Calculated properties

α-beryllia, Ru interstitial defect
functional: DD-RSH-CAM
shortest Ru–Be bond length, q = -1: 1.85 Å
shortest Ru–Be bond length, q = -2: 1.88 Å
shortest Ru–Be bond length, q = -4: 1.91 Å